* B substituting for one Al atom in the outermost atomic layer of Al-terminated Al$_{3}$Ti(110): rev-vdW-DF2 z(B) − z(top atoms of clean surface) -0.57 Å, B offset from the lattice site 0.67 Å, shortest B–Al distance 2.17 Å, shortest B–Ti distance 2.31 Å, Bader charge of the boron atom -1.96 e, maximal displacement magnitude among host atoms 0.22 Å
* B in place of one Al atom in the top plane of the Al(111) surface, B relaxes off the site: rev-vdW-DF2 z(B) − z(top atoms of clean surface) -1.18 Å, B offset from the lattice site 2.03 Å, shortest B–Al distance 2.11 Å, Bader charge of the boron atom -2.88 e, maximal displacement magnitude among host atoms 0.15 Å
* B substituting for one Ru atom at a depth of 4.2 Å in Ru(0001): rev-vdW-DF2 z(B) − z(top atoms of clean surface) -4.46 Å, B offset from the lattice site 0.68 Å, shortest B–Ru distance 2.23 Å, Bader charge of the boron atom -0.11 e, maximal displacement magnitude among host atoms 0.09 Å